the reaction AlH(CH3)2* → AlH(CH3)* + CH3* on Al/Ni-terminated NiAl(110) precovered with 1.2 iPr-amd per nm², 1.64 nm² cell, iPr-amd: N,N'-diisopropylacetamidinate / rev-vdW-DF2 / Al-C distance in the transition state (breaking bond) 2.88 Å / magnitude of the transition state's imaginary frequency (rigid slab) 89 cm-1 / net Bader charge on the adsorbate in the transition state -0.09 e / zero-point correction to the forward barrier 0.00 eV
wurtzite aluminum nitride (P6_3mc), Be–Sc defect pair (BeAl–ScAl), charge +1, spin 1, about C1 symmetry, nucleus: N with 3 Al at 1.89 Å, with the most spin / HSE / net p spin on the atom (in its PAW sphere) 0.487 electrons
rock salt-type AlN:Zn,Ge (25% Zn, 25% Ge, relative to all cations), relaxed lattice parameters and positions (zero stress), one Al24Zn12Ge12N48 SQS, no configurational averaging / GGA-PBEsol (remark: the same calculation in r2SCAN+rVV10 missed its lab check) / energy relative to the wurtzite phase 482.2 meV per formula unit
bare amorphous HfO2, recoil ejection of O from the surface, kick along the outward normal to the O atom, which has 3 O-Hf bonds to the surface and lies 1.21 Å below the highest atom, 1.19 nm² cell at 0 K / HSE06 on r²SCAN geometries (remark: not checked against measurements; a learned potential made the glass) / frozen-atom removal energy (to take neutral O far away with every atom frozen) 9.32 eV
amorphous gallium zinc oxide with an atomic Ga:Zn ratio of 1:5, O atom (bonded to 1 Ga and 3 Zn; 2.63 Å from the defect) at an O vacancy holding one H (charge -1; as H on metal; the missing O was bonded to 5 Zn; nearest metals Zn at 2.0 Å, Zn at 2.0 Å, Zn at 2.2 Å, Zn at 2.4 Å and Zn at 2.5 Å) / r²SCAN (remark: such values missed their lab check; a learned potential made the glass; it may ionize in a larger cell; metals trap two of the electrons, and in HSE06 such forms are almost never as stable as charge +1) / quadrupole coupling C_Q of ¹⁷O -3.06 MHz / field-gradient asymmetry η 0.42
uncovered ZrN(100) substrate, recoil ejection of Zr from the surface, Zr bonded to 5 N atoms of the slab and 0.14 Å lower than the highest atom, initial velocity along the outward normal, 0.84 nm² supercell, T = 0 K / r²SCAN molecular dynamics (remark: not checked against measurements; the free atom's calculated spin isn't the real one's) / threshold recoil energy 9.86 eV / ratio of the threshold recoil energy to the frozen-atom removal energy 1.02
melt-quenched amorphous InGaZnO4 (quench rate 3 K/ps), Ga atom (bonded to 4 O; 3.70 Å from the defect) at an O vacancy (charge +2; the missing O was bonded to 1 In, 1 Ga and 1 Zn; nearest metals In at 2.1 Å, Ga at 2.4 Å, Zn at 2.7 Å, Ga at 3.6 Å and Ga at 3.7 Å) / r²SCAN (remark: such values missed their lab check; a learned potential made the glass; includes a lasting rearrangement of the glass) / quadrupole coupling C_Q of ⁷¹Ga 12.5 MHz / field-gradient asymmetry η 0.74
amorphous gallium zinc oxide with an atomic Ga:Zn ratio of 2:1, O atom (bonded to 2 Ga and 1 Zn at 1.82 to 2.04 Å), pristine, quenched model 7 / LAK on r²SCAN geometries (remark: such values missed their lab check; a learned potential made the glass) / quadrupole coupling C_Q of ¹⁷O 6.29 MHz
BZO (Pm-3m), (100)-oriented surface, cubic perovskite structure, 16.8 Å slab, relaxed in the 1×1 cell, cut between atomic planes 2.10 Å apart, with Zr and O outermost on one side and Ba and O on the other, on the side cut with Zr and O outermost, for the outermost O atom / r²SCAN (remark: may depend on the slab's thickness) / outward displacement from the bulk site -0.08 Å / lateral displacement from the bulk site 0.00 Å / Bader charge -1.38 e / shortest O-Zr distance 2.103 Å
magnesia (Fm-3m), Mg vacancy defect (VMg), total magnetization (μB): 4 for q = +2, 3 for q = +1 / r²SCAN (remark: the spin is unsure; one charge would lose its carrier to a band; depends on the cell's size; this method missed its lab check) / transition level above valence band (+2/+1) -0.37 eV / transition level below conduction band (+2/+1) 6.06 eV
β-Si3N4(0001) with respective NH2 and NH surface densities of 6.0 and 6.0 nm⁻², reaction N-H* + N-Ta(NH2)4* → (N)2Ta(NH2)3* + NH3 (condensation; following N-H* + TaCl5 → N-TaCl4* + HCl and then N-TaCl4* + NH3 → N-TaCl3(NH2)* + HCl and then N-TaCl3(NH2)* + NH3 → N-TaCl2(NH2)2* + HCl and then N-TaCl2(NH2)2* + NH3 → N-TaCl(NH2)3* + HCl and then N-TaCl(NH2)3* + NH3 → N-Ta(NH2)4* + HCl; the grafted Ta is bonded to one NH of the surface), cell area 1.50 nm² / transition-state theory on HSE06-D3(BJ)//r²SCAN+rVV10 with a ωB97M-V cluster correction (remark: not checked against measurements; may be largely strain) / log10 of the rate constant of crossing the barrier in s⁻¹ (100 °C) -4.9 / log10 of the rate constant of crossing the barrier in s⁻¹ (200 °C) -1.6 / log10 of the rate constant of crossing the barrier in s⁻¹ (300 °C) 0.6 / log10 of the rate constant of crossing the barrier in s⁻¹ (400 °C) 2.1
tungsten carbide (P-6m2), randomly placed Mo atoms on W sites, defect-to-lattice-site ratio 2.9:100, corresponding to 6% of the tungsten positions / r²SCAN on PBEsol geometries / density of states at the Fermi level 0.14 states/(eV atom)
As-for-Se substitution in a freestanding monolayer of GaSe / rev-vdW-DF2 / most stable charge with Fermi level in mid gap -1 e
adsorbed H atom on the Si-terminated (111) surface of CoSi2 carrying 6.1 preadsorbed Si per nm², supercell area of 1.49 nm² / rev-vdW-DF2 (remark: this method missed its lab check on clean surfaces; the surface itself rearranges; the clean surface's cell may differ in width) / change in adsorption energy from the clean surface (positive if weaker) -0.20 eV
TaN(100) (cubic, clean, distorted), N atom (bonded to 2 C and Hf) of intact adsorbed Hf(NEtMe)4, surface concentration Γ = 0.65 nm⁻² / r²SCAN ΔSCF on r²SCAN+rVV10 geometries (remark: its lab check passed, but had no case like this; the thin slab distorts; the surface is metastable, as it has a lower form; the slab is probably too thin, so it may be 0.4 eV off; the hole is probably overscreened in this small cell; a charge-transfer final state, so the main line may lie higher) / core-level N 1s binding energy (from the Fermi level, calibrated to one measured line) 399.09 eV / core-level N 1s binding-energy shift (relative to the substrate's own line) 0.67 eV / final-state (screening) part of the N 1s shift (relative to the substrate's own line) 1.64 eV
plasma-free ALD of Rh on Rh(100) (step 1: Rh(C5H5)(CO)2, step 2: O3, step 3: H2), doses: 10 Pa for 2 s then 100 Pa for 10 s then 100 Pa for 10 s, with 5 s purges / a mean-field microkinetic model on optB88-vdW//rev-vdW-DF2 (worse than guessing on published processes) (remark: this model missed its lab check; the precursor already loosens a ligand as it lands; the model has no sink for the precursor's carbon, so any that stays limits growth; saturation is unsure, as dense layers rebuild the surface; no growth of Rh, with solid C favoured; that may be false, as this functional puts deposition too far uphill) / net Rh growth per cycle (100 °C) 0.00 atoms/nm²
CH3CH2I on PF3-precovered Ru(0001) (2.9 PF3/nm²), supercell area of 1.02 nm² / r²SCAN+rVV10//rev-vdW-DF2 (remark: the same calculation in rev-vdW-DF2 missed its lab check on clean surfaces) / adsorption energy (negative if bound) -1.72 eV / change in adsorption energy from the clean surface (positive if weaker) -0.08 eV
LiF(100) surface, ligand transfer F* + SiH4 → H* + SiH3F, which hands H to a top Li atom (originally bonded to 5 F), 1.18 nm² supercell / rev-vdW-DF2//r²SCAN+rVV10 (remark: not checked against measurements; the product has a lower form) / reaction energy (from the separated reactants to the separated products) 3.26 eV
otherwise clean Si0.5Ge0.5(001)-2×1, strained to the lattice of Si (−2.0%), reaction SbH* → Sb* + H* (decomposition of an adsorbed fragment; the group's H moves to a surface Si atom that is two bonds from its site) bridging the two atoms of one dimer (Si and Si), 2.36 nm² cell / r²SCAN+rVV10 (remark: one random arrangement of the alloy) / zero-point correction to the activation barrier -0.05 eV / zero-point correction to the reaction energy 0.04 eV
hydroxylated α-Al2O3(0001) slab bearing 15.3 bridging OH per square nanometer of surface, band of the rock of CH2 bonded to C and Si (mixed with the rock of CH3 bonded to C; rock of CH2 bonded to two C; the higher in wavenumber of 2 such; one mode per cell) at the reacting site after the step O-H* + Si(nPr)Cl3 → O-Si(nPr)Cl2* + HCl, 1.4 nm² surface cell / GGA-PBEsol (remark: such values missed their lab check in r2SCAN+rVV10; the product may have lower forms) / harmonic wavenumber 775 cm-1
interstitial O near the Si(111)/SiO2 interface, d = 0.6 Å into Si from interface 1, 2-fold Si coordination for q = 0, 2-fold for q = -2 / HISS (remark: one site in one model; its rebonding leaves an atom further out short of a bond; its depth differs with its charge; the same calculation in HSE06 missed its lab check) / effective correlation energy U (charge -1) -2.60 eV
SiMe3(NMe2) adsorbed on bare Ge(111), with adatoms and rest atoms (2×2), coverage 0.60 per nm², intact / r²SCAN+rVV10 / shortest bond from adsorbate N to surface Ge 2.23 Å / largest change in Si-N bond length on adsorption 0.083 Å / largest change in C-N bond length on adsorption 0.028 Å / largest change in Si-C bond length on adsorption -0.020 Å
BP (F-43m) with S on 1.56% of the P sites (6.7×10²⁰ cm⁻³), periodic array of neutral dopants, at the undoped r2SCAN lattice, no spin-orbit coupling / HSE06 on r²SCAN geometries (remark: this method missed its lab check) / calculated change in the band gap on doping (between the host-like band edges) -0.034 eV
O_i in a-In-Ga-Zn-O (In:Ga:Zn = 2:3:1), where, in charge state 0, a peroxide bond joins an O bound to Ga (1.97 Å) and In (2.33, 2.57 Å) with an O bound to In (2.28, 2.43 Å), EF at the conduction band bottom, referenced to half the energy of O2 / HISS (remark: a learned potential made the glass; not checked against measurements, and a related check on crystals missed; one site in one model) / formation energy (charge 0) 1.01 eV / formation energy (charge -2) -2.27 eV